Simulation summary

The reaction Si(OH)(OtBu)3 → Si(OtBu)3* + OH* (Si(OH)(OtBu)3 = tris(tert-butoxy)(hydroxy)silane) at a full inhibitor layer of (dimethylamino)trimethylsilane (bound by SiMe3(NMe2) → SiC5H14N* + ½ H2; 2.0 per nm²) on pristine W(110) (1.48 nm² periodic slab, gas held at 10 Pa) was studied in transition-state theory on optB88-vdW//r²SCAN+rVV10 (remark: not checked against measurements; a product has no bond to the surface, and might desorb; an unconfirmed saddle; its electronic state is in doubt; other bonds change too; with estimated vibrations), where its log10 of the net rate per site in s⁻¹ at 150 °C, ignoring competing reactions equals -28.4, its log10 of the net rate per site in s⁻¹ at 250 °C, ignoring competing reactions equals -23.8 and its log10 of the net rate per site in s⁻¹ at 350 °C, ignoring competing reactions equals -20.6.
Within transition-state theory on r²SCAN+rVV10, the reaction O-H* + HfCl4 → O-HfCl3* + HCl at a full inhibitor layer of butyltrihydroxysilane (bound by Si(nBu)(OH)3 + OH* → SiC4H11O3* + H2O; 4.2 per nm²), less one molecule per cell, on a-HfO₂ (6.7 OH/nm²) (1.19 nm² periodic slab, gas held at 10 Pa) (remark: not checked against measurements; from a constrained structure, not a true saddle; one patch of a glass that a learned potential made; the reference layer relaxed to a lower form; the separated products may be too high; with estimated vibrations) is found to have a log10 of the net rate per site in s⁻¹ at 150 °C, ignoring competing reactions of -0.3, a log10 of the net rate per site in s⁻¹ at 250 °C, ignoring competing reactions of 2.1 and a log10 of the net rate per site in s⁻¹ at 350 °C, ignoring competing reactions of 3.2.